Computed values

Task: estimate the DFT (PBEsol) result for rhombohedral Sr₃B₂O₆ (R3̄c, rhombohedral).
Answer: C33 76.92 GPa, C44 14.88 GPa, VRH Poisson's ratio 0.345, longitudinal sound velocity v_l (polycrystalline) 5.245 km s⁻¹, v_t (polycrystal) 2.554 km s⁻¹ and Debye temperature (elastic) 360.5 K

Q: What does rev-vdW-DF2 give for trigonal Sr₂TeCl₂ (P3̄m1, trigonal) (with the lattice vectors of Ca₂TeCl₂)?
A: The C33 is 76.79 GPa, the C44 is 38.90 GPa and the VRH Poisson's ratio is 0.355.

Q: What does DFT (PBEsol) give for hexagonal Ni₂Te (P6₃/mmc, hexagonal)?
A: The C33 is 164.0 GPa, the C44 is 54.53 GPa, the VRH Poisson's ratio is 0.409, the longitudinal sound velocity v_l (polycrystalline) is 4.342 km s⁻¹, the v_t (polycrystal) is 1.703 km s⁻¹ and the Debye temperature (elastic) is 232.5 K.

Task: estimate the DFT (r2SCAN) result for tetragonal Rb₅CuO₂Te (P4/mmm, tetragonal) (with the lattice vectors of Cs₅CuO₂Te).
Answer: C33 20.51 GPa, C44 5.90 GPa, VRH Poisson's ratio 0.233, longitudinal sound velocity v_l (polycrystalline) 2.480 km s⁻¹, v_t (polycrystal) 1.464 km s⁻¹ and Debye temperature (elastic) 143.6 K

Task: estimate the DFT (r2SCAN) result for Zr4PbC2Se (P-6m2) (on the lattice of Zr4SnC2Se).
Answer: C33 272.4 GPa, C44 99.90 GPa, VRH Poisson's ratio 0.239, longitudinal sound velocity v_l (polycrystalline) 5.821 km s⁻¹, v_t (polycrystal) 3.409 km s⁻¹ and Debye temperature (elastic) 434.8 K

Task: estimate the r2SCAN+D3(BJ) result for rhombohedral SrBr₂ (R3̄m, rhombohedral).
Answer: C33 13.34 GPa, C44 6.06 GPa and VRH Poisson's ratio 0.295

Q: What does DFT (PBEsol) give for tetragonal Cs₃NbO₈ (I4̄2m, tetragonal) (with the lattice vectors of Rb₃NbO₈)?
A: The C33 is 66.30 GPa, the C44 is 8.48 GPa, the VRH Poisson's ratio is 0.374, the longitudinal sound velocity v_l (polycrystalline) is 3.873 km s⁻¹, the v_t (polycrystal) is 1.738 km s⁻¹ and the Debye temperature (elastic) is 229.2 K.

Task: estimate the DFT (PBEsol) result for rhombohedral Al₄N₃P (R3m, rhombohedral).
Answer: C33 347.6 GPa, C44 47.61 GPa, VRH Poisson's ratio 0.298, theoretical Vickers hardness (H_v, empirical model) 10.29 GPa, longitudinal sound velocity v_l (polycrystalline) 8.851 km s⁻¹ and v_t (polycrystal) 4.745 km s⁻¹

Task: estimate the rev-vdW-DF2 result for trigonal HgSiS (P3m1, trigonal).
Answer: C33 29.02 GPa, C44 0.81 GPa and VRH Poisson's ratio 0.342

Q: What does DFT (r2SCAN) give for tetragonal Ag₂CdGeS₄ (I4̄2m, tetragonal)?
A: The C33 is 77.74 GPa, the C44 is 19.91 GPa, the VRH Poisson's ratio is 0.380, the longitudinal sound velocity v_l (polycrystalline) is 4.181 km s⁻¹, the v_t (polycrystal) is 1.840 km s⁻¹ and the Debye temperature (elastic) is 217.5 K.

Task: estimate the DFT (r2SCAN) result for rhombohedral LiSc₄Ir₂ (R3̄m, rhombohedral).
Answer: C33 132.2 GPa, C44 38.74 GPa, VRH Poisson's ratio 0.389, longitudinal sound velocity v_l (polycrystalline) 4.417 km s⁻¹, v_t (polycrystal) 1.884 km s⁻¹ and Debye temperature (elastic) 237.3 K

Task: estimate the vdW-DF2 result for tetragonal PbAl₂S₄ (I422, tetragonal).
Answer: C33 106.7 GPa, C44 19.13 GPa, VRH Poisson's ratio 0.281, longitudinal sound velocity v_l (polycrystalline) 4.095 km s⁻¹, v_t (polycrystal) 2.258 km s⁻¹ and Debye temperature (elastic) 254.9 K

Task: estimate the DFT (r2SCAN) result for tetragonal IrTi₄Al₅ (P4/mmm, tetragonal).
Answer: C33 178.7 GPa, C44 123.5 GPa, VRH Poisson's ratio 0.241, longitudinal sound velocity v_l (polycrystalline) 6.700 km s⁻¹, v_t (polycrystal) 3.913 km s⁻¹ and Debye temperature (elastic) 516.4 K

Task: estimate the CAM-B3LYP result for CsCuO (I4/mmm).
Answer: C33 44.18 GPa, C44 5.32 GPa, VRH Poisson's ratio 0.347, longitudinal sound velocity v_l (polycrystalline) 2.846 km s⁻¹, v_t (polycrystal) 1.377 km s⁻¹ and Debye temperature (elastic) 156.7 K

Task: estimate the HSEsol result for trigonal ZrTaC₂ (P3̄m1, trigonal).
Answer: C33 570.3 GPa, C44 249.1 GPa, VRH Poisson's ratio 0.201, longitudinal sound velocity v_l (polycrystalline) 7.578 km s⁻¹, v_t (polycrystal) 4.635 km s⁻¹ and Debye temperature (elastic) 671.1 K

Q: What does DFT (r2SCAN) give for rhombohedral Sr₃Al₂O₆ (R3̄c, rhombohedral)?
A: The C33 is 98.40 GPa, the C44 is 11.63 GPa, the VRH Poisson's ratio is 0.365, the longitudinal sound velocity v_l (polycrystalline) is 5.054 km s⁻¹, the v_t (polycrystal) is 2.332 km s⁻¹ and the Debye temperature (elastic) is 315.0 K.